DFT results

pyrophanite (MnTiO3) (R-3), (0001) in-plane biaxial strain of -4.5%
functional: r²SCAN
magnetization M: 0.00 Bohr magnetons per atom